Computed values

We ran vdW-DF-cx on Na₅Cs₃Te₈ in Cm (remark: doubtful: it includes the strain energy of another functional's geometry) and found that its energy of mixing from NaTe and CsTe in the Pbam structure is 50.46 meV/atom.